{"compound": "Tl2PbNpCl8", "space_group": "P2/m, no. 10", "method": "r²SCAN+U", "mean Bader charge (Tl) [e]": 0.78, "mean Bader charge (Pb) [e]": 1.37, "mean Bader charge (Np) [e]": 2.36, "mean Bader charge (Cl) [e]": -0.66}
{"compound": "CaYGa2Al2", "space_group": "P-3m1, no. 164", "method": "r2SCAN", "wavelength (dip in reflectance) [nm]": 470, "reflectance (dip in reflectance) [%]": 35}
{"compound": "NaInOSe", "space_group": "Pmc2_1, no. 26", "method": "r²SCAN shifted to the HSE06 gap", "refractive index at 589 nm (along a)": 2.27, "refractive index at 589 nm (along b)": 2.11, "refractive index at 589 nm (along c)": 2.04}
{"compound": "Rb2CuAlP2", "space_group": "Ibam", "method": "r²SCAN + spin-orbit coupling", "r2SCAN gap with the coupling [eV]": 1.00}
{"compound": "Rb2TlFeCl6", "space_group": "R-3m", "method": "r²SCAN+U+rVV10", "net moment [μB per atom]": 0.00}
{"compound": "YTi2Si4", "space_group": "Immm, no. 71", "method": "r2SCAN", "mean Bader basin volume (Y) [Å³]": 14.3, "mean Bader basin volume (Ti) [Å³]": 11.3, "mean Bader basin volume (Si) [Å³]": 19.7}
{"compound": "Cs2RbAg3Bi2", "space_group": "R-3m, no. 166", "method": "r²SCAN+rVV10", "distance to the next valence band [eV]": 0.10}
{"compound": "Cu15Al4Ge", "space_group": "P4/mmm, no. 123", "method": "r2SCAN", "unscreened plasma energy of free electrons [eV]": 7.57, "least unscreened plasma energy over polarisations [eV]": 6.92, "lowest plasmon [eV]": 16.86, "plasmonic quality −ε1/ε2 at 633 nm": 2.4, "sunlight absorbed by an opaque piece [%]": 23, "daylight through a 10 nm film [%]": 47}
{"compound": "Sr2Pt3AlSi4", "space_group": "P-4m2, no. 115", "method": "r2SCAN", "states at the Fermi level [per eV per atom]": 0.35}
{"compound": "Na2AgScF6", "space_group": "R3, no. 146", "method": "r2SCAN", "mean Bader charge (Na) [e]": 0.91, "mean Bader charge (Ag) [e]": 0.79, "mean Bader charge (Sc) [e]": 2.23, "mean Bader charge (F) [e]": -0.80}
{"compound": "La10Ge3P3", "space_group": "P-62m, no. 189", "method": "r2SCAN", "permittivity at 633 nm (ε1)": 2.2, "permittivity at 633 nm (ε2)": 15}
{"compound": "MgH4C4O6", "space_group": "C2/c, no. 15", "method": "r2SCAN", "mean electron mass [electron masses]": 3.90}